TmIr3B2 in P6/mmm, No. 191 | r2SCAN | ρ: 16.08 g/cm³ | formation energy with respect to competing phases: 4 meV atom⁻¹ | density of states at the Fermi level: 0.28 per eV per atom
TlScCr2O8 in P-3m1, No. 164 | r2SCAN+U | calculated minimum direct band gap: 2.67 eV | calculated band gap including spin-orbit coupling: 2.66 eV
half-Heusler ScPtSb in F-43m, No. 216 | HSE06 | calculated bandgap: 0.94 eV
Li2NiO3 in C2/m, No. 12 | Boltzmann equation in r2SCAN+U | relative contribution of phonon coherences to the lattice thermal conductivity at 300 K (BTE, r2SCAN+U): 4.55 % | ratio of maximum to minimum directional lattice thermal conductivity at 300 K from the Boltzmann transport equation with r2SCAN+U: 1.95 | smallest principal value of the lattice thermal conductivity tensor at 300 K from the Boltzmann transport equation with r²SCAN+U: 7.98 W/m-K | average phonon linewidth-to-frequency ratio at 300 K from the Boltzmann transport equation with r2SCAN+U: 2.00 % | orientation-averaged phonon thermal conductivity at T = 300 K from r²SCAN+U Boltzmann transport calculations: 12.50 W/m-K